Simulation summary

* bare (110) facet of GaP, etch step (*P)2(*PBr)GaBr → the surface without it + GaBr(g) (GaBr leaving; once the site has reacted with 1 Br2), 1.25 nm² cell: r2SCAN+rVV10 (remark: a structure isn't fully relaxed; it's only for a move to another site; its electronic state is in doubt; the saddle may be that of another motion) Ga–P separation at the saddle point (shortest of 3 bonds broken in the reaction) 3.01 Å, length of the longest of 3 scissile Ga-P bonds in the transition-state geometry 5.28 Å, lower bound for the TS imaginary mode (magnitude) 176 cm-1